Simulation summary

PdIn (110) surface (space group Pm-3m, cubic) | DFT (r2SCAN) | surface energy 0.9 J/m²
CaVO2 (space group I41/amd) | r2SCAN+U | net moment 0.0 μB per atom
GdLuGaAlO6 (-112) surface (space group P-1, triclinic), against: GaN | band alignment (HSE06, as a correction to r2SCAN) (remark: about 0.3 eV more on a face of like energy) | barrier for electrons from GaN by HSE06 1.92 eV
Zr7Nb2N9 (space group Fm-3m), no spin | DFT (r2SCAN) | density 7.46 g/cm³ | cohesive energy 7.08 eV/atom | states at Fermi level 0.371 per eV per atom
Y4Ir2N (space group Fd-3m, cubic) | DFT (r2SCAN) | energy of formation -1.0 eV per atom
rhombohedral LaOF (0001) surface | DFT (r2SCAN) | surface energy 0.4 J/m²
Hf2Zr5B4N4 (space group R-3m, rhombohedral) | DFT (PBEsol) | shear modulus 171 GPa | Young's modulus 416 GPa
PbCdBr4 (space group I41/a, tetragonal) | hybrid DFT (HSE06) | theoretical least direct gap 4.27 eV
La10Zn6O21 (space group Ima2, orthorhombic) | r2SCAN+U | energy of formation -3.0 eV per atom
CsLa3In2Se6 (space group P-1, triclinic) | DFT (r2SCAN) | net moment 0.0 μB per atom
LaLuO3 (space group R-3, rhombohedral), ISPIN = 1 | hybrid DFT (HSE06) | theoretical band gap 4.8 eV [experiment: LaLuO3 (perovskite, Pnma): optical gap 5.6 eV]
ordered Rb0.5K0.5F (space group P63/mmc, hexagonal) | r2SCAN+rVV10 | volume 20 Å³ per atom
Na7Fe9O18 (space group P-1), (001) surface | r2SCAN+U+rVV10 | surface energy 0.4 J/m²
ZnGeWO6 (space group P312) | DFT (r2SCAN) | electronic permittivity by r2SCAN 4.95
MnNi2Pt3 (space group P-3m1, trigonal) | DFT (r2SCAN) | volume 14 Å³ per atom
ScRu2Sb (111) surface (space group Fm-3m, cubic) | r2SCAN+rVV10 | surface energy 2.6 J/m²